formula & space group & functional & band gap E$_g$ neglecting spin-orbit coupling (r2SCAN) [eV] \\
\hline
C18H28F6O6Zn & P-1 & DFT (r2SCAN) & 3.19 \\